Computed values

Formula & Space group & Method & Mean distance from the Li site to its 6 nearest neighbours [Å] \\
\hline
Li$_{5}$H$_{4}$F & C2/m & r2SCAN meta-GGA & 2.005 \\
LiClF2 & C2/m & GGA-PBEsol & 2.124 \\